First-principles data

Crystal; System; Theory; Remark; Transition level above valence band of 4H-SiC (+2/0) [eV]
O-vacancy defect near the SiO2–4H-SiC(1-100) interface; 5.5 Å deep in the a-SiO2 layer measured from interface 2, bonded to 2 Si; HISS; "one site in one model; the same calculation in HSE06 missed its lab check"; 0.83